Simulation summary

Q: What does r2SCAN give for SrIr$_{2}$ intermetallic [P6$_{3}$/mmc]?
A: The plasma frequency is 4.05 eV, the rms Fermi velocity is 4.03 ×10⁵ m/s, the resistivity times mean free path is 12.9 ×10⁻¹⁶ Ω m², the lowest plasma frequency is 3.98 eV, the highest plasma frequency is 4.19 eV and the resistivity times mean free path along best axis is 12.4 ×10⁻¹⁶ Ω m².

Q: What does r2SCAN give for Y$_{3}$WO$_{6}$(BO$_{3}$) [P6$_{3}$]?
A: The mean Bader basin volume (Y) is 12.2 Å³, the mean Bader basin volume (W) is 8.8 Å³, the mean Bader basin volume (B) is 1.4 Å³ and the mean Bader basin volume (O) is 13.2 Å³.

Q: What does r²SCAN+rVV10 give for C$_{8}$H$_{5}$KO$_{4}$ [Pca2$_{1}$]?
A: The nearest neighbours (H–O) is 1.04 Å, the nearest neighbours (H–C) is 1.08 Å, the nearest neighbours (C–O) is 1.23 Å, the nearest neighbours (C–C) is 1.39 Å and the nearest neighbours (K–O) is 2.61 Å.

Task: estimate the r²SCAN+U result for Rb4SrMn3F12 [Im-3m].
Answer: volume 17 Å³ per atom

Q: What does r²SCAN+rVV10 give for K2LiScP2 [Ibam]?
A: The nearest neighbours (Sc–P) is 2.57 Å, the nearest neighbours (Li–P) is 2.69 Å and the nearest neighbours (K–P) is 3.32 Å.

Task: estimate the r2SCAN result for SrNiGa4 [Cmcm].
Answer: energy of formation -0.4 eV per atom

Task: estimate the r²SCAN with spin–orbit coupling result for monoclinic CsScGeS₃ [P2₁/m, No. 11].
Answer: r2SCAN gap with the coupling 1.42 eV

Q: What does r2SCAN give for La$_{2}$MnNi$_{2}$ intermetallic [Immm]?
A: The electrons per atom (filled shells, La 5d) is 2.5, the band centre from the Fermi level (filled shells, La 5d) is -2.03 eV, the electrons per atom (filled shells, La 4f) is 0.2, the band centre from the Fermi level (filled shells, La 4f) is -1.58 eV, the electrons per atom (filled shells, Mn 3d) is 5.5 and the band centre from the Fermi level (filled shells, Mn 3d) is -3.23 eV.

Task: estimate the r2SCAN result for NbNi$_{14}$In intermetallic [P4/mmm].
Answer: energy of formation 0.0 eV per atom

Q: What does r2SCAN give for the scandium rhodium gold boride Sc$_{2}$Rh$_{5}$AuB$_{2}$ [P4/mbm]?
A: The states at the Fermi level is 0.46 per eV per atom.

Task: estimate the r²SCAN+rVV10 result for Nb2F13 [P-1].
Answer: Curie Weiss temperature 0.57 K

Q: What does r2SCAN give for Sc$_{6}$MgAl$_{2}$ intermetallic [P4$_{2}$/mnm]?
A: The plasma frequency is 1.93 eV, the rms Fermi velocity is 2.02 ×10⁵ m/s, the resistivity times mean free path is 29.3 ×10⁻¹⁶ Ω m², the lowest plasma frequency is 1.77 eV, the highest plasma frequency is 2.00 eV and the resistivity times mean free path along best axis is 27.9 ×10⁻¹⁶ Ω m².

Task: estimate the r²SCAN+rVV10 shifted to the HSE06 gap result for the sodium lanthanum plutonium telluride Na$_{3}$La$_{2}$PuTe$_{6}$ [C2/m].
Answer: refractive index at 589 nm (perpendicular to the ab plane) 2.53, refractive index at 589 nm (along b) 2.76 and refractive index at 589 nm (along a) 2.76

Q: What does r2SCAN give for the iron arsenide Fe$_{5}$As [Cmmm]?
A: The mean Bader charge (Fe) is 0.14 e and the mean Bader charge (As) is -0.72 e.

Q: What does r2SCAN give for the iridium palladium silicide IrPdSi [Pnma]?
A: The elastic constant (C11) is 224 GPa, the elastic constant (C12) is 171 GPa, the elastic constant (C13) is 196 GPa, the elastic constant (C22) is 304 GPa, the elastic constant (C23) is 196 GPa and the elastic constant (C33) is 382 GPa.

Task: estimate the r²SCAN+rVV10 result for Ba6SbP2I3 [C2/m].
Answer: volume 42 Å³ per atom

Q: What does HSE06 give for the sodium calcium niobium selenide Na$_{3}$Ca$_{2}$NbSe$_{6}$ [C2/m]?
A: The computed band gap is 1.3 eV.

Task: estimate the r2SCAN result for WFe$_{3}$Al$_{2}$ intermetallic [P4/mmm].
Answer: largest spin moment within a sphere 2.20 μB

Task: estimate the r2SCAN result for SrMg2In3 [Cmcm].
Answer: width of hyperbolic range 0.00 eV and mean interband ε2 from 800 to 2500 nm 44

Task: estimate the r²SCAN+rVV10 result for KLiHgSe2 [C2/m].
Answer: mean electron mass 0.19 electron masses

Q: What does r2SCAN give for Nb3Ir2Pd [P4/mmm]?
A: The energy of formation is -0.5 eV per atom.

Task: estimate the r2SCAN result for SrAg$_{8}$Al$_{4}$ intermetallic [I4/mmm].
Answer: mean Bader charge (Sr) 1.38 e, mean Bader charge (Ag) -0.58 e and mean Bader charge (Al) 0.81 e

Task: estimate the r2SCAN result for the lanthanum phosphide LaP$_{2}$ [P2$_{1}$/c].
Answer: electrons per atom (filled shells, La 5d) 2.0, band centre from the valence band top (filled shells, La 5d) -3.04 eV, electrons per atom (filled shells, La 4f) 0.2, band centre from the valence band top (filled shells, La 4f) -1.84 eV, electrons per atom (filled shells, P 3p) 3.6 and band centre from the valence band top (filled shells, P 3p) -3.00 eV

Q: What does r²SCAN with spin–orbit coupling give for Pb2TiF8 [C2/m]?
A: The valence spin splitting is 0.00 meV, the valence spin splitting coefficient α is 0.00 eV Å, the conduction spin splitting is 0.00 meV and the conduction spin splitting coefficient α is 0.00 eV Å.